Calculated properties

crystal & space group & system & method & formation enthalpy [eV/atom] & experiment \\
\hline
KZnInCl4 & Pnma & - & r2SCAN+rVV10 & -1.58 & - \\
RaAsS3 & Cmc21 & - & r2SCAN+rVV10 & -1.13 & - \\
orthorhombic GaAg$_2$S$_2$Cl & #36 & - & r2SCAN+rVV10 & -0.62 & - \\
orthorhombic SiOS & #24 & - & r2SCAN & -1.78 & - \\
CaCuAl & P-6m2 & - & PBEsol & -0.17 & - \\
hexagonal Ga$_6$Rh$_4$Sr & #187 & - & r2SCAN & -0.59 & - \\
orthorhombic InTlSe$_2$ & #59 & - & r2SCAN+rVV10 & -0.64 & - \\
orthorhombic BC$_2$N & #17 & - & r2SCAN+D4 & -0.17 & - \\
hexagonal BiAgNa$_2$ & #194 & - & r2SCAN+rVV10 & -0.31 & - \\
orthorhombic WOI$_3$ & #71 & - & r2SCAN+rVV10 & -0.76 & - \\
BaAl2TeI6 & P1 & - & r2SCAN & -1.14 & - \\
monoclinic Li$_2$PoO$_3$ & #12 & - & r2SCAN & -1.50 & - \\
TiMo & Fd-3m & - & PBE & -0.07 & - \\
tetragonal Al$_2$GaLi$_3$O$_6$ & #96 & - & r2SCAN & -2.70 & - \\
hexagonal NaRbTe & #189 & - & r2SCAN+rVV10 & -1.16 & - \\
Li2MgGa & Fm-3m & - & r2SCAN & -0.21 & - \\
La3Pt & Pnma & - & r2SCAN & -0.69 & - \\
monoclinic ordered Ba$_{0.5}$Ca$_{0.5}$Nb$_2$O$_4$ & #13 & non-spin-polarized & r2SCAN & -2.87 & - \\
InGaTe2 & R3m & - & HSE06+D3 & -0.36 & - \\
Cs2PbS3 & Cmcm & - & r2SCAN+rVV10 & -0.92 & - \\
K3Pd2AuH7 & Pmmm & - & r2SCAN+rVV10 & -0.24 & - \\
hexagonal AuCaSi & #194 & - & r2SCAN+rVV10 & -0.69 & - \\
hexagonal ZrBrCl & #187 & - & r2SCAN+rVV10 & -1.77 & - \\
α-Al2O3 & R-3c & - & HSE06 & -3.15 & formation enthalpy = -1669.8 kJ/mol (α, 298 K) \\